Relaxed structures from a DFT study of the reaction W-O + HCl → W-Cl + H-O of one molecule with one W-O bond in amorphous WO3

They can include metastable forms, forms that only their symmetry keeps from distorting, and reference structures, such as a clean host or a free molecule. Many lattices were held, and may come from another functional. Learned potentials proposed many of the starting structures, and made any amorphous part.

A cell of the film after the reaction (1 Cl, 1 H, 81 O and 27 W atoms), relaxed in r2SCAN+rVV10:
110
Lattice="13.3709 -1.4436 -0.6375 -1.4466 11.2492 -0.8458 -0.6031 -0.8131 14.2125" pbc="T T T"
O 10.539 9.146 -0.918
W 4.988 8.287 -0.686
O 10.878 0.526 -0.553
O 6.47 4.526 -0.6
O 1.646 6.696 -0.637
O 12.227 4.406 -0.409
O -0.303 8.312 -0.345
W 1.417 8.757 -0.087
O 5.703 6.962 0.082
O 3.32 8.438 0.136
O 5.827 9.717 0.161
O 1.917 1.925 0.292
W 7.021 0.283 0.383
O 1.339 10.51 0.424
O 4.402 2.736 0.648
W 3.551 1.099 1.041
O 5.259 0.412 1.266
O 7.932 1.089 1.557
O 1.311 8.291 1.902
O 6.187 7.451 2.706
O 3.101 1.439 2.757
O 3.395 9.727 3.13
W 1.783 9.246 3.377
O 2.26 -0.464 4.327
O 3.227 3.365 4.413
W 6.145 7.107 4.364
O 4.437 5.992 4.499
O 6.914 5.407 4.562
W 2.562 1.451 4.705
O 1.677 8.319 4.925
O 7.699 7.914 5.027
O 5.065 8.557 5.143
O 1.003 1.903 5.218
W 3.629 4.707 5.514
O 2.045 5.748 5.511
O 7.968 3.204 5.903
O -0.428 6.953 5.995
O 3.541 1.226 6.096
O 5.272 4.198 6.222
W 7.181 4.639 6.32
Cl -0.791 10.312 6.295
O 8.542 5.939 6.51
W 1.18 7.147 6.489
O 6.009 6.754 6.695
W 8.103 7.782 6.931
O 3.326 7.52 6.988
W 4.92 8.303 6.973
O 2.86 4.137 7.171
O 9.611 8.584 7.158
O 6.835 9.056 7.232
O 1.022 8.637 7.637
O 4.498 9.999 7.65
H 10.858 9.286 7.91
O 1.173 5.951 7.99
O 7.215 4.545 8.232
O 8.088 0.654 8.265
O 11.778 4.131 8.253
O 0.541 3.324 8.536
W -0.126 9.889 8.509
W 1.854 4.384 8.731
O 7.793 7.066 8.722
O -1.217 8.293 8.917
O 5.136 7.806 8.958
O 5.207 1.162 9.114
O 2.557 0.143 9.204
W 11.459 5.461 9.259
W 6.983 0.109 9.426
O 3.031 2.894 9.426
O 9.672 5.423 9.414
O 3.427 5.631 9.429
O -0.158 -0.394 9.804
W 7.587 5.562 9.79
W 3.689 1.346 10.042
O 0.656 9.674 10.168
O 5.85 5.634 10.269
W 4.342 6.909 10.255
O 2.941 8.169 10.364
O 7.877 -0.944 10.546
O 7.213 1.521 10.735
O 1.426 4.787 10.677
O 7.934 4 10.786
O 11.079 7.317 10.854
O 8.732 9.02 10.937
O 4.348 -0.261 11.102
O 9.66 0.802 11.301
O 8.046 6.584 11.328
W 2.253 9.666 11.324
O 10.348 3.317 11.439
O 2.117 1.383 11.516
O 4.612 2.297 11.486
W 8.651 2.446 11.51
O -1.058 6.361 11.48
W 9.626 7.512 11.825
O 5.229 7.556 11.842
O 3.255 6.144 12.13
W 9.328 -0.706 12.316
O -0.578 0.822 12.366
W 1.929 4.868 12.416
O 1.148 8.382 12.398
W 11.276 4.603 12.479
O 3.661 9.442 12.466
O 0.505 3.411 12.748
W 0.861 1.638 12.78
O 9.897 5.701 12.804
O 3.093 3.67 13.14
O 7.717 -0.86 13.222
O 8.278 2.445 13.164
W 4.743 2.492 13.301
O 3.023 -0.321 13.399
O 5.776 0.949 13.551

A cell of the film with the gas or its products, at a minimum along the reaction's path (1 Cl, 1 H, 81 O and 27 W atoms), relaxed in r2SCAN+rVV10:
110
Lattice="12.829 -0.6131 0.3698 -0.6221 13.4066 -0.1375 0.381 -0.1346 13.0715" pbc="T T T"
O 5.049 0.057 0.19
O 6.469 2.173 0.243
O 1.451 8.755 0.443
O 5.085 10.676 0.459
O 9.04 1.378 0.59
W 10.422 0.09 0.74
W 8.049 2.98 0.812
O 8.869 7.303 0.782
O -0.139 10.884 1.044
O 2.094 6.145 1.139
W 10.194 8.336 1.088
O 11 12.205 1.338
O 6.236 7.424 1.355
O 3.892 8.435 1.448
O 2.866 11.717 1.497
O 7.031 4.526 1.558
W 5.727 1.17 1.81
O 8.381 12.403 1.799
W 2.267 7.679 1.852
O 9.76 9.812 2.044
O 9.388 3.422 2.246
O 7.093 10 2.176
W 5.543 9.035 2.309
O 11.029 7.466 2.441
O 10.772 0.984 2.54
O 4.326 2.064 2.544
W 6.534 5.999 2.49
O 5.02 13.037 2.511
O 7.146 1.855 2.61
O 0.768 8.259 2.837
W 11.568 11.197 2.835
O 4.542 10.402 3.063
W 8.244 11.235 3.139
O -0.125 12.85 3.175
O 5.012 5.522 3.353
W 3.265 11.752 3.369
W 10.33 2.445 3.473
O 2.964 7.132 3.525
O 3.148 0.11 3.621
O 7.818 6.304 3.571
O 5.721 8.172 3.774
O 11.815 9.577 3.81
O 10.019 11.662 3.776
O 1.962 10.805 3.909
O 11.846 3.244 4.128
W 12.044 7.762 4.223
O 7.202 12.059 4.2
W 3.398 1.815 4.334
O 12.077 5.861 4.409
O 3.727 3.633 4.476
O 1.538 5.105 4.507
W 3.278 5.518 4.465
O 8.316 9.677 4.527
O 9.318 2.006 4.764
O 1.681 1.94 4.855
O 4.215 12.21 4.965
O 10.241 7.638 5.064
O -0.07 8.605 5.449
W 12.305 4.469 5.63
O 11.919 0.439 5.69
O 4.328 1.251 5.701
W 8.86 8.563 5.799
O 3.825 9.242 5.899
O 3.658 6.029 6.034
O 0.222 3.574 6.228
O 11.592 10.746 6.198
W 0.31 1.723 6.292
O 10.733 4.411 6.29
O 7.568 7.557 6.261
O 0.158 6.312 6.565
O 2.11 11.33 6.702
W 4.424 12.919 6.676
O 1.373 0.429 7.024
O 6.542 0.265 7.059
O 9.425 9.515 7.277
W 3.17 9.997 7.273
O 1.729 8.68 7.541
O 4.655 11.283 7.488
W 0.123 7.879 7.575
W 11.096 10.438 7.789
O 3.796 0.115 8.047
O 10.014 12.086 8.022
O 11.794 8.709 8.149
Cl 10.006 6.295 8.218
O -0.247 11.832 8.247
O 12.168 1.215 8.351
W 1.478 12.71 8.428
O 3.818 9.271 8.975
O 0.088 7.21 9.138
H 9.848 7.184 9.133
W 11.068 0.056 9.275
O 2.268 11.321 9.298
O 1.716 0.388 9.815
O 9.652 0.831 9.819
O 10.315 10.22 9.898
O 11.216 12.636 10.505
W 3.235 9.843 10.635
O 1.444 9.258 10.889
O 4.438 11.272 11.102
W 10.72 10.808 11.516
O 3.987 8.637 11.576
O 12.461 10.54 11.897
O 2.431 10.953 12.316
O 9.627 12.116 12.354
O 8.98 3.71 12.534
O 10.115 9.451 12.496
W 0.792 9.828 12.622
O 11.985 0.81 12.93
O 12.145 8.085 12.995
W 4.236 11.621 12.966

A cell of the film after the reaction (1 Cl, 1 H, 81 O and 27 W atoms), relaxed in r2SCAN+rVV10:
110
Lattice="12.829 -0.6131 0.3698 -0.6221 13.4066 -0.1375 0.381 -0.1346 13.0715" pbc="T T T"
O 5.097 -0.034 0.177
O 6.424 2.154 0.246
O 1.403 8.759 0.504
O 5.109 10.585 0.461
O 8.959 1.342 0.639
O 8.874 7.34 0.71
W 10.361 0.086 0.811
W 8.002 2.971 0.811
W 10.158 8.43 0.956
O -0.193 10.87 1.044
O 1.989 6.142 1.194
O 6.243 7.412 1.323
O 10.962 12.186 1.357
O 6.988 4.526 1.519
O 3.858 8.381 1.46
O 2.886 11.647 1.47
W 5.71 1.125 1.806
O 8.351 12.334 1.843
W 2.221 7.665 1.915
O 9.734 9.771 2.082
O 9.342 3.418 2.238
O 11.108 7.486 2.291
W 5.515 8.981 2.311
O 7.08 9.939 2.301
O 4.293 2.012 2.52
W 6.476 5.98 2.476
O 5.005 12.998 2.518
O 10.661 0.94 2.636
O 7.102 1.838 2.623
O 0.744 8.238 2.93
W 11.545 11.201 2.865
O 4.518 10.335 3.076
W 8.219 11.206 3.223
O -0.132 12.856 3.173
O 4.947 5.445 3.296
W 3.236 11.7 3.355
W 10.275 2.461 3.495
O 3.131 0.054 3.595
O 7.758 6.224 3.571
O 2.961 7.104 3.556
O 5.656 8.039 3.74
O 11.792 9.563 3.805
O 10.011 11.677 3.803
O 1.916 10.766 3.876
W 11.844 7.695 4.04
O 11.825 3.228 4.096
W 3.398 1.759 4.317
O 7.172 12.058 4.254
O 1.519 5.041 4.402
W 3.259 5.454 4.442
O 11.985 5.841 4.39
O 3.737 3.569 4.492
O 10.066 7.647 4.733
O 8.412 9.731 4.665
O 1.672 1.911 4.786
O 9.275 2.104 4.819
O 4.171 12.133 4.953
W 12.328 4.438 5.617
O 4.309 1.165 5.692
O 11.964 0.439 5.839
O 12.456 7.976 5.829
O 3.619 9.191 5.847
W 8.936 8.556 5.91
O 3.602 5.939 6.028
O 0.338 3.609 6.229
O 11.619 10.989 6.181
W 0.414 1.763 6.334
O 10.795 4.264 6.334
O 7.511 7.733 6.324
O 0.163 6.351 6.456
O 2.01 11.331 6.725
W 4.42 12.848 6.663
O 6.57 0.13 7.029
O 1.568 0.56 7.057
W 3.05 9.971 7.247
W -0.128 8.038 7.262
O 9.472 9.746 7.257
O 4.586 11.176 7.437
Cl 10.186 6.902 7.523
O 1.534 8.665 7.49
W 11.081 10.677 7.758
O 3.882 0.059 8.093
O 11.93 9.074 8.148
O 10.004 12.326 8.137
O -0.291 12.169 8.279
O 12.376 1.293 8.453
W 1.504 12.773 8.495
O 3.667 9.188 8.927
O 12.506 6.631 9.301
O 2.214 11.312 9.32
W 11.237 0.205 9.406
H 11.854 6.027 9.678
O 1.87 0.462 9.906
O 10.328 10.376 9.922
O 9.914 1.119 9.963
W 3.185 9.781 10.615
O 11.316 12.733 10.663
O 1.41 9.206 10.901
O 4.435 11.184 11.089
O 3.952 8.568 11.533
W 10.77 10.927 11.523
O 12.495 10.564 11.897
O 2.431 10.908 12.303
O 9.595 12.161 12.373
O 8.964 3.66 12.52
O 10.131 9.537 12.509
W 0.789 9.83 12.639
O 12.133 8.093 12.916
W 4.27 11.538 12.949
O 11.928 0.864 13.063

A cell of the film after the reaction (1 Cl, 1 H, 81 O and 27 W atoms), relaxed in r2SCAN+rVV10:
110
Lattice="12.829 -0.6131 0.3698 -0.6221 13.4066 -0.1375 0.381 -0.1346 13.0715" pbc="T T T"
O 5.041 0.051 0.149
O 6.449 2.167 0.214
O 1.444 8.789 0.45
O 5.101 10.699 0.389
O 9.031 1.357 0.532
W 10.412 0.085 0.723
W 8.044 2.952 0.755
O 8.871 7.296 0.752
O 2.129 6.169 1.005
W 10.174 8.362 1.024
O -0.166 10.903 0.99
O 10.945 12.155 1.299
O 3.957 8.407 1.408
O 2.859 11.687 1.426
O 7.051 4.479 1.548
O 6.262 7.379 1.493
W 5.728 1.136 1.781
W 2.299 7.685 1.752
O 8.318 12.388 1.77
O 9.707 9.775 2.062
O 9.398 3.401 2.179
O 7.065 9.945 2.24
O 11.095 7.485 2.329
W 5.524 8.992 2.427
O 10.727 0.936 2.535
O 4.361 2.058 2.545
W 6.55 5.903 2.538
O 4.991 13 2.475
O 7.175 1.782 2.559
W 11.564 11.183 2.806
O 0.822 8.188 2.853
O 4.487 10.362 3.048
W 8.242 11.235 3.109
O -0.152 12.878 3.114
W 3.196 11.75 3.299
W 10.319 2.437 3.432
O 5.015 5.449 3.362
O 3.004 7.077 3.423
O 3.109 0.106 3.546
O 7.778 6.196 3.695
O 11.856 9.581 3.747
O 1.882 10.81 3.822
O 9.997 11.637 3.759
O 5.705 8.176 3.929
O 11.844 3.223 4.066
W 12.054 7.729 4.117
O 7.198 12.02 4.197
W 3.387 1.792 4.311
O 1.486 5.131 4.447
W 3.232 5.5 4.421
O 11.954 5.858 4.377
O 3.681 3.617 4.471
O 8.315 9.661 4.628
O 9.302 2.045 4.733
O 1.663 1.92 4.807
O 10.142 7.754 4.801
O 4.135 12.151 4.904
W 12.259 4.455 5.604
O 4.298 1.193 5.67
H 6.637 7.559 5.704
O 11.953 0.407 5.775
O 12.579 7.996 5.78
W 8.923 8.552 5.828
O 3.555 9.177 5.84
O 3.628 6.042 5.978
O 0.251 3.602 6.196
O 10.692 4.279 6.238
O 11.695 10.891 6.162
W 0.358 1.759 6.311
O 7.415 7.613 6.296
O 0.059 6.312 6.52
W 4.392 12.773 6.644
O 2.005 11.375 6.685
O 6.554 0.04 6.983
O 1.513 0.571 7.067
O 9.485 9.681 7.12
W 2.901 9.914 7.228
O 4.532 11.133 7.413
O 1.452 8.685 7.508
Cl 10.176 6.821 7.607
W 11.158 10.627 7.747
W 12.609 7.263 7.901
O 3.873 0.072 8.073
O 9.993 12.223 8.051
O 11.849 8.993 8.197
O -0.278 12.115 8.255
O 12.259 1.266 8.395
W 1.526 12.794 8.466
O 3.66 9.204 8.898
W 11.139 0.138 9.33
O 2.191 11.301 9.275
O 12.61 6.595 9.459
O 1.858 0.45 9.897
O 9.769 0.98 9.89
O 10.264 10.327 9.89
W 3.201 9.813 10.577
O 11.258 12.691 10.572
O 1.423 9.204 10.868
O 4.415 11.249 11.027
O 3.982 8.618 11.508
W 10.721 10.863 11.492
O 12.476 10.539 11.837
O 2.418 10.934 12.255
O 9.587 12.14 12.326
O 8.956 3.687 12.474
O 10.134 9.495 12.496
W 0.765 9.851 12.561
O 12.142 8.095 12.934
W 4.24 11.611 12.89
O 12 0.809 12.955

A cell of the film after the reaction (1 Cl, 1 H, 81 O and 27 W atoms), relaxed in r2SCAN+rVV10:
110
Lattice="13.3709 -1.4436 -0.6375 -1.4466 11.2492 -0.8458 -0.6031 -0.8131 14.2125" pbc="T T T"
O 10.48 6.558 -0.939
Cl 11.391 9.46 -0.809
W 5.135 8.348 -0.652
O 6.461 4.61 -0.617
O 1.766 6.733 -0.634
O 8.494 8.435 -0.628
O 12.397 4.504 -0.516
O 10.982 0.613 -0.432
O -0.197 8.407 -0.4
W 1.545 8.779 -0.105
O 5.838 7.01 0.097
O 3.454 8.461 0.142
O 1.971 1.935 0.203
O 5.919 9.783 0.234
O 1.469 10.522 0.421
W 7.074 0.362 0.521
O 4.442 2.801 0.688
W 3.606 1.155 1.005
O 5.336 0.494 1.357
O 8.002 1.157 1.689
O 1.386 8.289 1.864
O 3.057 1.462 2.715
O 5.957 7.665 2.655
O 3.374 9.824 3.15
W 1.772 9.288 3.333
O 2.187 -0.46 4.294
W 6.009 7.235 4.291
O 3.101 3.413 4.353
O 6.813 5.511 4.371
O 4.347 6.059 4.421
W 2.461 1.474 4.625
O 7.6 7.975 4.906
O 1.621 8.332 4.854
O 0.877 1.903 5.083
O 4.988 8.662 5.147
W 3.617 4.726 5.436
O 2.036 5.808 5.498
O 8 3.274 5.572
O 3.408 1.291 6.045
O 5.279 4.168 6.006
W 7.181 4.674 6.042
O -0.438 6.822 5.961
O 8.513 5.96 6.288
W 1.152 7.164 6.434
O 5.904 6.785 6.612
W 8.11 7.806 6.79
O 9.631 8.553 6.864
O 3.249 7.728 7.014
W 4.91 8.365 6.985
O 2.94 4.254 7.144
O 6.858 9.079 7.176
O 0.749 8.833 7.344
O 7.192 4.532 7.984
O 1.274 6.082 8
O 12.031 4.189 8.254
O 8.201 0.752 8.445
O 0.611 3.438 8.455
O 6.03 -1.189 8.587
O 7.904 7.013 8.577
W 1.936 4.461 8.723
W 0.023 9.861 8.702
O 5.207 7.832 8.939
O 5.337 1.239 9.144
O 0.166 -0.356 9.221
O 2.784 0.066 9.208
O 9.702 5.233 9.168
W 11.506 5.389 9.341
O -1.095 8.333 9.258
O 3.083 2.902 9.358
O 3.534 5.661 9.429
W 7.725 5.428 9.522
W 7.098 0.101 9.555
W 3.791 1.379 10.011
O 6.006 5.68 10.164
W 4.52 6.879 10.259
O 3.079 8.214 10.38
O 0.681 9.851 10.412
O 7.894 3.819 10.477
O 8.051 -0.959 10.624
O 1.518 4.83 10.641
O 7.189 1.418 10.953
O 4.502 -0.233 11.117
O 10.848 6.765 11.08
O 8.271 6.34 11.172
H 11.579 7.38 11.263
O 8.696 8.943 11.283
W 2.444 9.683 11.327
O 9.717 0.895 11.462
O 2.203 1.406 11.471
O 4.655 2.322 11.502
O 10.19 3.585 11.526
O -1.001 6.19 11.521
W 8.64 2.468 11.559
O 5.343 7.58 11.856
O 3.379 6.129 12.108
O -0.491 0.831 12.23
W 2.012 4.903 12.399
W 9.11 7.356 12.43
O 1.313 8.402 12.394
W 9.406 -0.673 12.472
W 11.264 4.789 12.517
O 3.81 9.5 12.514
W 0.92 1.673 12.696
O 0.564 3.446 12.665
O 3.117 3.671 13.148
O 8.213 2.65 13.187
O 7.798 -0.739 13.337
W 4.792 2.521 13.316
O 3.202 -0.265 13.436
O 5.864 1.03 13.652

A cell of the film with the gas or its products, at a minimum along the reaction's path (1 Cl, 1 H, 81 O and 27 W atoms), relaxed in r2SCAN+rVV10:
110
Lattice="11.4241 1.3302 -2.0647 1.1292 13.9252 0.4156 -1.9872 0.5118 13.5165" pbc="T T T"
O 11.522 9.247 -1.176
O 6.847 12.118 -0.575
O 8.825 2.583 -0.385
Cl 0.315 0.075 0.023
O 4.219 9.625 0.015
O 9.565 11.405 -0.033
O 8.597 14.019 0.039
O 5.197 6.057 0.051
O 6.957 8.869 0.182
O 1.539 10.397 0.245
W 7.49 1.797 0.304
W 1.69 8.455 0.715
O 4.603 12.476 0.766
O 2.758 6.944 0.992
W 5.566 9.192 1.108
O 6.473 3.098 1.239
H 1.114 13.026 1.219
W 4.343 6.029 1.522
O 3.866 4.287 1.604
O 8.201 1.353 2.002
O 4.403 1.864 2.104
O 5.121 7.761 2.16
O 5.944 10.645 2.17
O 6.667 13.354 2.216
O 2.124 9.238 2.395
W 5.254 12.437 2.485
O 0.906 11.752 2.69
O 1.609 2.331 2.815
W 5.402 3.414 2.765
O 5.697 5.223 2.843
O 4.146 13.772 3.224
O 9.885 9.665 3.263
O 3.606 11.27 3.343
W 3.045 1.646 3.394
O 3.169 6.264 3.509
W 1.935 10.714 3.568
O 6.728 2.589 3.75
W 8.265 1.298 3.87
O 10.329 6.178 3.991
O 4.095 3.134 4.125
O 10.638 13.875 4.268
O 9.438 2.503 4.422
O 5.944 12.038 4.41
O 8.078 13.728 4.544
O 0.546 6.697 4.613
O 0.978 9.409 4.63
W 2.36 5.958 5.017
O 1.438 4.347 5.118
O 2.817 1.118 5.206
O 8.483 11.138 5.305
O 1.756 11.642 5.375
W 0.116 8.152 5.639
W 7.134 12.551 5.613
O 7.858 1.33 5.9
O 3.776 5.201 6.021
O 2.393 7.388 6.171
W 10.065 11.555 6.168
O 0.478 2.191 6.256
O 6.286 14.11 6.281
W 0.259 4.026 6.669
W 3.827 1.101 6.807
O 0.019 10.061 6.948
W 1.058 11.892 7.029
O 8.833 12.854 6.995
O 6.459 11.636 7.122
O 3.187 2.874 7.204
O 1.363 13.645 7.336
O 0.185 7.501 7.423
O 10.337 10.382 7.357
O 1.407 5.128 7.63
W 9.848 14.445 7.641
W 3.899 4.551 7.772
W -0.166 1.387 7.904
O 5.585 4.418 7.894
O 5.234 1.591 7.997
O 2.296 11.24 8.1
O 4.218 13.793 8.128
O -0.628 3.183 8.192
W 1.785 7.107 8.404
O 3.495 6.253 8.463
O 2.481 8.769 8.723
O -0.254 11.806 8.677
O 1.239 1.372 8.854
O 4.807 10.574 9.033
W 6.482 11.378 9.046
O 10.332 12.943 9.05
O 7.208 13.133 9.048
O 8.987 15.129 9.026
O 7.706 10.208 9.083
O -0.122 14.26 9.545
O 3.557 3.856 9.633
O 1.127 6.702 9.908
W 3.123 10.206 9.917
W 7.134 14.774 9.978
O 6.258 2.665 10.255
O 1.372 10.354 10.615
O 3.378 11.906 10.838
O 5.633 14.489 10.831
W 4.858 3.676 10.889
O 6.387 11.755 10.949
O 3.757 9.134 11.06
O 5.434 5.22 11.288
O 8.018 13.834 11.411
O 3.04 14.555 11.909
W 0.23 10.892 12.035
O 1.263 12.398 12.209
O 4.222 2.839 12.367
O -0.022 9.007 12.35
W 3.095 12.938 12.384
W 6.691 12.895 12.427

A cell of the film with the gas or its products, at a minimum along the reaction's path (1 Cl, 1 H, 81 O and 27 W atoms), relaxed in r2SCAN+rVV10:
110
Lattice="11.4241 1.3302 -2.0647 1.1292 13.9252 0.4156 -1.9872 0.5118 13.5165" pbc="T T T"
O 11.486 9.143 -1.278
W 8.452 12.283 -0.928
O 8.653 2.573 -0.504
O 6.637 12.125 -0.447
O 5.154 5.931 0.022
O 4.084 9.722 -0.028
O 6.838 9.012 0.132
O 9.232 11.155 0.064
O 8.554 13.904 0.187
W 7.372 1.759 0.267
W 1.642 8.385 0.622
O 4.431 12.61 0.817
O 2.729 6.899 0.924
W 5.443 9.28 1.067
O 6.352 3.012 1.216
W 4.315 5.978 1.498
O 3.801 4.256 1.668
O 8.24 1.412 1.92
O 5.063 7.784 2.033
O 5.814 10.702 2.176
O 6.563 13.391 2.208
O 4.364 1.841 2.299
O 2.079 9.191 2.291
W 5.136 12.505 2.515
O 0.77 11.653 2.623
W 5.38 3.397 2.825
O 5.689 5.22 2.8
O 1.597 2.3 3.225
O 3.502 11.286 3.264
O 9.874 9.561 3.352
O 4.098 13.797 3.391
O 3.205 6.333 3.497
W 1.851 10.652 3.473
W 3.078 1.633 3.704
O 6.805 2.641 3.713
W 8.369 1.364 3.765
O 10.42 6.219 4.094
O 9.583 2.542 4.248
O 10.67 13.873 4.189
O 4.166 3.185 4.26
O 0.886 9.371 4.543
O 5.909 12.148 4.46
O 8.097 13.789 4.455
O 0.589 6.681 4.645
W 2.441 6.017 5.028
O 1.528 4.396 5.146
O 8.459 11.194 5.266
O 1.754 11.564 5.291
O 3.004 1.085 5.482
W 7.183 12.67 5.57
O 8.015 1.389 5.748
W 0.124 8.128 5.66
O 3.856 5.267 6.019
W 10.067 11.57 6.099
O 0.594 2.236 6.167
O 2.452 7.464 6.151
O 6.511 14.287 6.353
W 0.378 4.061 6.691
O 0.027 10.039 6.89
W 1.087 11.868 6.935
O 8.897 12.926 6.908
W 4.132 1.065 7.114
O 6.532 11.839 7.169
O 1.442 13.627 7.157
O 3.417 2.886 7.276
O 10.304 10.41 7.306
O 0.274 7.505 7.45
W 9.977 14.492 7.494
O 1.519 5.155 7.655
W 0.046 1.353 7.771
W 4.019 4.599 7.771
O 5.706 4.507 7.872
O 2.318 11.253 8.033
O -0.414 3.119 8.21
O 5.419 1.535 8.309
O 4.697 13.582 8.346
O 3.591 6.327 8.446
W 1.886 7.151 8.429
O 1.518 1.248 8.619
O -0.195 11.796 8.592
O 2.531 8.836 8.748
O 9.039 15.259 8.764
O 4.786 10.769 9.034
O 10.347 12.996 8.965
W 6.469 11.64 9.068
O 7.617 10.407 9.196
O 7.52 13.222 9.306
O 0.05 14.26 9.413
O 3.626 3.965 9.638
O 1.244 6.732 9.937
W 3.16 10.31 9.892
O 6.271 2.855 10.203
W 7.703 14.84 10.302
O 1.368 10.427 10.602
O 3.281 12.006 10.885
W 4.847 3.705 10.953
O 3.806 9.257 11.045
O 6.127 11.905 10.984
O 6.191 14.541 11.178
Cl 9.717 15.483 11.359
O 5.341 5.243 11.472
O 8.19 13.373 11.728
O 2.957 14.625 11.907
W 0.196 10.895 11.986
H 9.111 13.154 11.988
O 1.111 12.485 12.245
O 4.12 2.717 12.317
O -0.031 8.993 12.271
W 2.922 13.014 12.418
O -0.631 10.85 13.67

A cell of the film after the reaction (1 Cl, 1 H, 81 O and 27 W atoms), relaxed in r2SCAN+rVV10:
110
Lattice="11.4241 1.3302 -2.0647 1.1292 13.9252 0.4156 -1.9872 0.5118 13.5165" pbc="T T T"
O 11.483 9.114 -1.294
W 8.438 12.315 -0.93
O 8.641 2.604 -0.514
O 6.623 12.161 -0.45
O 5.156 5.893 0.036
O 4.054 9.702 -0.022
O 6.814 9.018 0.129
O 9.21 11.174 0.055
O 8.54 13.929 0.195
W 7.364 1.785 0.266
W 1.636 8.366 0.608
O 4.414 12.617 0.816
O 2.729 6.884 0.91
W 5.42 9.272 1.069
O 6.33 3.012 1.227
W 4.305 5.96 1.505
O 3.784 4.241 1.691
O 8.244 1.435 1.915
O 5.055 7.769 2.03
O 5.79 10.695 2.178
O 6.548 13.378 2.21
O 4.357 1.826 2.328
O 2.064 9.171 2.281
W 5.117 12.499 2.514
O 0.75 11.632 2.616
W 5.367 3.386 2.848
O 5.671 5.21 2.819
O 1.594 2.285 3.257
O 3.481 11.275 3.254
O 9.862 9.539 3.382
O 4.084 13.785 3.406
O 3.187 6.337 3.491
W 1.833 10.63 3.462
W 3.072 1.614 3.736
O 6.806 2.645 3.72
W 8.373 1.367 3.758
O 10.425 6.215 4.138
O 9.594 2.537 4.242
O 10.657 13.863 4.181
O 4.161 3.166 4.289
O 0.857 9.356 4.531
O 5.898 12.155 4.466
O 8.084 13.808 4.453
O 0.578 6.669 4.661
W 2.439 6.02 5.029
O 1.529 4.393 5.153
O 8.452 11.21 5.252
O 1.746 11.536 5.282
O 2.994 1.06 5.515
W 7.178 12.682 5.567
O 8.029 1.397 5.746
W 0.116 8.118 5.672
O 3.862 5.273 6.007
O 0.585 2.235 6.147
O 2.453 7.471 6.144
W 10.057 11.575 6.094
O 6.51 14.303 6.364
W 0.395 4.057 6.703
O 0.022 10.031 6.889
W 1.082 11.853 6.925
O 8.899 12.938 6.902
W 4.135 1.052 7.141
O 1.436 13.615 7.117
O 6.539 11.849 7.164
O 3.433 2.893 7.272
O 10.282 10.411 7.3
O 0.288 7.503 7.463
W 9.991 14.498 7.489
W 0.078 1.333 7.745
O 1.536 5.155 7.66
O 5.733 4.51 7.835
W 4.045 4.6 7.757
O 2.317 11.255 8.027
O -0.358 3.093 8.23
O 5.426 1.558 8.311
O 3.612 6.329 8.433
W 1.905 7.149 8.431
O 4.788 13.535 8.385
O 1.586 1.2 8.533
O -0.193 11.793 8.584
O 2.544 8.838 8.748
O 9.057 15.272 8.759
O 4.782 10.778 9.039
O 10.348 12.996 8.956
W 6.45 11.677 9.065
O 7.598 10.445 9.207
O 7.535 13.245 9.312
O 0.08 14.252 9.398
O 3.679 3.973 9.631
O 1.276 6.728 9.944
W 3.157 10.312 9.894
O 6.315 2.876 10.197
W 7.727 14.855 10.305
O 1.364 10.425 10.6
O 3.269 12.014 10.887
W 4.89 3.721 10.954
O 6.106 11.951 10.979
O 3.804 9.267 11.052
O 6.209 14.581 11.181
Cl 9.751 15.476 11.355
O 5.375 5.267 11.461
O 8.187 13.395 11.743
O 2.919 14.636 11.891
W 0.187 10.886 11.983
H 9.105 13.154 11.996
O 4.123 2.748 12.312
O -0.041 8.982 12.257
O 1.102 12.474 12.252
W 2.906 13.028 12.414
O -0.651 10.832 13.661
